rhombohedral Rb3PaU3S8 in No. 166
functional: r2SCAN+rVV10
NN Pa–S separation: 2.76 Å
NN U–S separation: 2.82 Å
NN Rb–S separation: 3.32 Å

monoclinic CdNiF5 in No. 15
functional: r2SCAN+U
NN Ni–F separation: 1.79 Å
NN Cd–F separation: 2.18 Å

monoclinic BaTbMn2O6 in No. 14
functional: r2SCAN+U
NN Mn–O separation: 1.91 Å
NN Tb–O separation: 2.37 Å
NN Ba–O separation: 2.60 Å

Rb4Ce3SbSe8 in R-3m
functional: r2SCAN+rVV10
NN Sb–Se separation: 2.93 Å
NN Ce–Se separation: 2.98 Å
NN Rb–Se separation: 3.43 Å